First-principles data

At the r2SCAN on r2SCAN+rVV10 geometries level, a surface Si atom (bonded to 3 Si, and to N of the adsorbate; 1.4 Å below the adsorbate-free surface's top heavy atom) beside reacted Ta(NMe2)5 (split into C8H24FN4Ta (with F from the slab, with no bond to the surface) and C2H6N (on Si)) on Si(100)-(2×1), with one F on each dimer atom (coverage 0.85 per nm²) (remark: other products may be lower; less sure, as electrons probably drifted into a level that the hole pulls down) shows a final-state Bader charge of Si, including the core-hole charge of -0.21 e.
According to r2SCAN on r2SCAN+rVV10 geometries, a Si atom (in C3H9Si; bonded to 3 C, and to Si of the surface) of reacted SiMe3F (split into C3H9Si (on Si and Ti) and F (on Ti)) on bare C54-phase TiSi2(001) (surface coverage 0.64 nm⁻²) (remark: the thin slab distorts; the surface is metastable, as it has a lower form; other products may be lower) has a Bader atomic charge q(Si) in the electronic ground state of 2.00 e, a final-state Bader charge of Si, including the core-hole charge of 0.98 e and a Bader electrons gained by the adsorbate upon core-hole creation (overestimates the charge transfer) of 0.93.